DFT results

r²SCAN+U gives Cs2Co3FeF12 (space group R-3m) a mean Bader basin volume (Cs) of 37.9 Å³, a mean Bader basin volume (Co) of 8.2 Å³, a mean Bader basin volume (Fe) of 7.1 Å³ and a mean Bader basin volume (F) of 14.4 Å³. r²SCAN predicts that Ag6SnSb (space group Pmm2) has a unscreened plasma energy of free electrons of 4.76 eV, a least unscreened plasma energy over polarisations of 4.19 eV, a lowest plasmon of 10.53 eV, a plasmonic quality −ε1/ε2 at 633 nm of 0.20, a sunlight absorbed by an opaque piece of 35 % and a daylight through a 10 nm film of 17 %.